Computed values

crystal, symmetry, case, method, remark, result, experiment
calcium nitride chloride, "P6_3/mmc, No. 194", "neutral Cl vacancy, 32-site supercell, all Δμ = 0 relative to the elemental phases", MACE-MPA-0 (machine-learned potential), -, formation enthalpy 4.35 eV, -
ZrTiC, "C2/m, No. 12", -, DFT-r2SCAN, -, shortest interatomic distance 2.122 angstrom, -
Mg5InGa2, "C222, No. 21", -, r2SCAN+D3(BJ), -, "near-Fermi-level density of states (DOS, window half-width ≈ 0.4 eV) 0.373 states/eV per atom", -
Ti4CoIr3As4, "P-43m, No. 215", -, DFT-HSE06, -, bulk modulus 193 GPa, -
NiAg2Cu4(11-20) surface, "R3m, No. 160", thickness t = 5.3 Å, WC, doubtful: it includes the strain energy of another functional's geometry, surface energy per unit area 1.77 J m⁻², -
Fr6Ga8Sn, "Cm, No. 8", dopants on nearby sites, PET-MAD-S 1.6+D3(BJ) (machine-learned potential), -, defect pairing energy (negative when pairing is favourable) 0.083 eV, -
ZrSnPtS6, "Cm, No. 8", -, r2SCAN+rVV10, -, mean atomic volume 21.5 Å³ per atom, -
Co5Al6, "C2/m, No. 12", "Co-site Ni (14-fold site), on 1 of 15 sublattice sites", DFT-r2SCAN, -, "unit-cell parameter a 6.858 angstrom; b-axis length 11.98 angstrom; unit-cell edge length c 4.006 angstrom; ⟨d_NN⟩ (dopant site, 14-fold coordination) 2.612 angstrom; volume change per atom 0.139 %", -
Nb2Pd(100) surface, "I4/mcm, No. 140", thickness t = 6.3 Å, DFT-r2SCAN, -, "near-Fermi-level density of states (DOS, window half-width ≈ 0.2 eV) 1.138 states/eV per atom", -
HfVGa, -, "film with its surfaces parallel to the (100) planes, approximately 9 Å thick, indexed in the unit cell of the ordered structure", DFT-PBEsol, -, "near-Fermi-level density of states (DOS, window half-width ≈ 0.2 eV) 1.078 states/eV per atom", -
LaScP(100) surface, "I4/mmm, No. 139", thickness t = 4.2 Å, HISS+SOC, doubtful: it includes the strain energy of another functional's geometry, surface energy per unit area 1.00 J m⁻², -
La2FePdO6, "R-3, No. 148", -, DFT-PBEsol, not the ground state, single-crystal elastic constant C13 95.63 GPa; single-crystal elastic constant C33 187.5 GPa; single-crystal elastic constant C44 12.85 GPa; maximum spin magnetic moment on a single atom 2.697 μ_B; Poisson's ratio (Hill) 0.436; aggregate compressional wave velocity V_P 4.794 km s⁻¹, -
Sc8P3Te3S, R-3m, "neutral Te-on-Sc antisite (5-fold site), 30-atom cell, from the pure elements", DFT-r2SCAN, -, formation enthalpy -1.18 eV, -
Ca2Pd3(100) surface, "P4/mbm, No. 127", thickness t = 10.5 Å, DFT-HSE06, -, workfunction 2.97 eV, -
barium metatitanate, "Amm2, No. 38", "Ti-site Zr, 8.33% Zr-doped", DFT-PBEsol, -, calculated maximum bandgap in the neighbourhood of the Fermi energy 2.190 eV; calculated occupied-unoccupied gap 2.190 eV, BaTiO3 (P4mm): band gap 3.3 eV (n-type)
SrMg4Ge3, P4/mmm, "Ca substituting for Sr, 1 in 4", DFT-r2SCAN, -, "unit-cell parameter a 4.521 angstrom; unit-cell edge length c 8.774 angstrom; ⟨d_NN⟩ (dopant site, 16-fold coordination) 3.503 angstrom; volume change per atom -0.753 %", -
Ca2Ir4ZnGa3, "P-4m2, No. 115", "neutral interstitial H atom, 40-atom simulation cell", vdW-DF-cx, -, "near-Fermi-level density of states (DOS, window half-width ≈ 0.4 eV) 0.383 states/eV per atom", -
CaPd2Sb, "Pnma, No. 62", "Ca-site Ta, on 1 of 8 sublattice sites", DFT-HSE06, doubtful: it includes the strain energy of another functional's geometry, substitutional energy 3.23 eV, -
K2PbSSe, "P2_1/m, No. 11", -, r2SCAN+rVV10, doubtful: it includes the strain energy of another functional's geometry, E_form -1.06 eV per atom, -
Ta2MoZn, P4/mmm, "neutral Zn-on-Ta antisite, 32-atom cell, from the pure elements", r2SCAN+SOC, doubtful: it includes the strain energy of another functional's geometry, formation enthalpy 1.14 eV, -
TiI2O7, "Cmc2_1, No. 36", "neutral interstitial I, 40-atom simulation cell", DFT-r2SCAN, doubtful, total spin moment per cell 0.333 μ_B; maximum spin magnetic moment on a single atom 0.072 μ_B, -
FePt2Ni8, C2/m, "(100) surface, 6.2 Å film", HISS, "doubtful: the cells may be in different spin or electronic states, so their differences needn't come from the stated change", "near-Fermi-level density of states (DOS, window half-width ≈ 0.2 eV) 0.214 states/eV per atom; spin polarization near E_F -2.11 %; maximum spin magnetic moment on a single atom 3.433 μ_B", -
NiSn2, "Fm-3m, No. 225", "neutral interstitial Ni, 24-atom simulation cell", rev-vdW-DF2, -, "near-Fermi-level density of states (DOS, window half-width ≈ 0.4 eV) 0.444 states/eV per atom", -
stannous sulfide, "P4/nmm, No. 129", -, optB86b-vdW, doubtful: it includes the strain energy of another functional's geometry, E_form -0.59 eV per atom, SnS (Pnma): formation enthalpy -100 kJ/mol (298 K)
Mg2AgGaSe4, "I-42m, No. 121", -, DFT-PBEsol, -, electron band mass 0.13 m_0, -
YScAuAg, "P4mm, No. 99", -, PET-OMAD-S (machine-learned potential), -, E_form -0.58 eV per atom, -
Ta3W2, "I4/mmm, No. 139", "neutral interstitial H atom, 25-atom simulation cell", DFT-r2SCAN, -, "near-Fermi-level density of states (DOS, window half-width ≈ 0.4 eV) 0.803 states/eV per atom", -
Rb3Mn2Br7, I4/mmm, -, HISS, not the ground state, calculated bandgap energy 3.76 eV, -
Sr5Au4Ge, P4/mmm, -, rMS-RPBEl, -, "near-Fermi-level density of states (DOS, window half-width ≈ 0.4 eV) 0.554 states/eV per atom", -
NaGaGeS4, I-4, "B substituting for Ge, 1 in 4", DFT-PBEsol, -, total spin moment per cell 1 μ_B; maximum spin magnetic moment on a single atom 0.104 μ_B, -
Mn5FeCo6(010) surface, "Cmmm, No. 65", thickness t = 17.9 Å, HISS, doubtful: it includes the strain energy of another functional's geometry, surface energy per unit area 0.52 J m⁻², -
Nb2Cr3Si, "P6_3/mmc, No. 194", "Nb-site Ta, 8.33% Ta-doped", DFT-PBEsol, -, "near-Fermi-level density of states (DOS, window half-width ≈ 0.4 eV) 0.605 states/eV per atom", -